B3 Ca2 N6 Na1 Sr2 [Fmmm, No. 69] / SevenNet-l3i5 (machine-learned potential) / compression modulus: 73 GPa
Gd1 K1 S1 Se1 [R3m, No. 160] / MACE-MPA-0 (machine-learned potential) / compression modulus: 35 GPa
Au2 Cd1 Ga2 La1 [P3̄m1, No. 164] / PET-OMat-S (machine-learned potential) / compression modulus: 77 GPa
C3 P1 V6 [R3, No. 146] / GFN1-xTB (tight binding) / compression modulus: 148 GPa